Compound & Symmetry & System & Functional & Remark & Result \\
\hline
V6MnCo & Cmmm & Cmmm order & r2SCAN meta-GGA & - & density of states N(E) averaged over approximately EF ± 0.4 eV 0.851 states/eV per atom; relative energy vs. P4/mmm ordering -0.341 meV per atom \\
Nb8Ni3Pd intermetallic & No. 12 & - & r2SCAN meta-GGA & - & density of states N(E) averaged over approximately EF ± 0.4 eV 0.808 states/eV per atom; shear modulus (VRH average) 65.04 GPa; Young's modulus E in the Hill approximation 175.2 GPa; Poisson's ratio from the Hill-averaged bulk and shear moduli 0.347; longitudinal acoustic velocity (polycrystalline average) 5.554 km s⁻¹; polycrystalline shear wave velocity 2.687 km s⁻¹ \\
vanadium tantalum niobium carbide V2Ta3Nb2C7 & No. 160 & - & DFT-LDA & - & density of states N(E) averaged over approximately EF ± 0.4 eV 0.401 states/eV per atom \\
vanadium tin sulfide V2Sn3S10 & No. 12 & - & rVV10 & - & density of states N(E) averaged over approximately EF ± 0.4 eV 0.473 states/eV per atom \\
Ti3MoAlCo intermetallic & No. 38 & - & MS-PBEl & - & density of states N(E) averaged over approximately EF ± 0.4 eV 0.683 states/eV per atom; spin polarisation of the electronic states near the Fermi level 16.64 %; max. atomic spin moment ms 1.473 Bohr magnetons \\
Co4CuSe8 & F-43m & - & GAM & - & density of states N(E) averaged over approximately EF ± 0.4 eV 0.711 states/eV per atom \\
PdTeSe & P-3m1 & - & vdW-DF & - & density of states N(E) averaged over approximately EF ± 0.4 eV 0.461 states/eV per atom \\
AuPAs & No. 198 & - & DFT (PBEsol) & - & density of states N(E) averaged over approximately EF ± 0.4 eV 0.424 states/eV per atom; shear modulus (VRH average) 36.31 GPa; Young's modulus E in the Hill approximation 98.71 GPa; elastic stiffness constant C11 181.0 GPa; elastic stiffness constant C12 85.00 GPa; elastic stiffness constant C44 30.08 GPa \\
ZrMn6AlIn3Sn2 & No. 187 & no spin & r2SCAN meta-GGA & - & density of states N(E) averaged over approximately EF ± 0.4 eV 1.315 states/eV per atom \\
iron silicide Fe11Si & No. 65 & spins ferromagnetic & DFT (PBEsol) & - & density of states N(E) averaged over approximately EF ± 0.4 eV 0.911 states/eV per atom; spin polarisation of the electronic states near the Fermi level 19.32 %; max. atomic spin moment ms 2.320 Bohr magnetons \\
Pd2CuSn intermetallic & No. 51 & - & MS0 & - & density of states N(E) averaged over approximately EF ± 0.4 eV 0.435 states/eV per atom \\
Hf4CN & I41md & - & optB86b-vdW & - & density of states N(E) averaged over approximately EF ± 0.4 eV 0.495 states/eV per atom \\
yttrium indium oxide Y4In2O & No. 11 & +2% biaxial strain in the (001) plane, other dimensions held & SOGGA11 & - & density of states N(E) averaged over approximately EF ± 0.4 eV 0.577 states/eV per atom \\
Ti5Co2 & C2/c & -2% uniaxial strain along [010] & r2SCAN meta-GGA & doubtful: the average over energy may be far from the value at the Fermi level itself, and can even change the other way & density of states N(E) averaged over approximately EF ± 0.4 eV 0.867 states/eV per atom \\
Ta3Nb2Fe intermetallic & No. 65 & spins alternating (110) planes & r2SCAN meta-GGA & - & density of states N(E) averaged over approximately EF ± 0.4 eV 1.020 states/eV per atom; max. atomic spin moment ms 1.984 Bohr magnetons; E − EFM (reference started ferromagnetic) -36.34 meV per Fe atom \\
Y2Cr3Al intermetallic & No. 166 & - & optPBE-vdW & - & density of states N(E) averaged over approximately EF ± 0.4 eV 1.401 states/eV per atom \\
hafnium titanium rhodium arsenide Hf3TiRh4As4 & No. 6 & - & r²SCAN+SOC & doubtful: the average over energy may be far from the value at the Fermi level itself, and can even change the other way & density of states N(E) averaged over approximately EF ± 0.4 eV 0.273 states/eV per atom \\
scandium aluminum nitride Sc9Al3N2 & No. 164 & at 12 GPa & r2SCAN meta-GGA & doubtful: the average over energy may be far from the value at the Fermi level itself, and can even change the other way & density of states N(E) averaged over approximately EF ± 0.4 eV 0.702 states/eV per atom \\
Ba4TiRu3O12 & R-3m & - & r²SCAN+SOC & doubtful: the average over energy may be far from the value at the Fermi level itself, and can even change the other way & density of states N(E) averaged over approximately EF ± 0.4 eV 0.303 states/eV per atom \\
Sc4CSeS2 & No. 67 & - & DFT-LDA & - & density of states N(E) averaged over approximately EF ± 0.4 eV 0.376 states/eV per atom \\
CaMnRuGe2 & I-4m2 & spins parallel & TM & - & density of states N(E) averaged over approximately EF ± 0.4 eV 0.486 states/eV per atom; spin polarisation of the electronic states near the Fermi level -11.35 %; max. atomic spin moment ms 2.852 Bohr magnetons \\
tantalum hafnium oxide Ta3HfO8 & No. 139 & - & DFT (PBEsol) & - & density of states N(E) averaged over approximately EF ± 0.4 eV 0.898 states/eV per atom \\
titanium tantalum molybdenum carbide Ti2TaMoC3 & No. 1 & - & r2SCAN meta-GGA & - & density of states N(E) averaged over approximately EF ± 0.4 eV 0.391 states/eV per atom; E − E(P-1 order, 80% unlike pairs) -6.018 meV per atom \\
La6TiNbBi10 & P-31m & +1% biaxial strain in the (0001) plane & r2SCAN meta-GGA & - & density of states N(E) averaged over approximately EF ± 0.4 eV 0.525 states/eV per atom \\